- Cd2 Mn1 S3 (space group P3m1, No. 156), Cl-for-S substitution (next to 3 Cd and 1 Mn), 1/12 substitution: DFT (PBEsol) (remark: not the ground state; doubtful: the moment doesn't fit the electron count, so bands are partly filled on this k-mesh) net spin magnetisation per cell 19.12 μB, largest local magnetic moment (spin contribution) 4.537 μB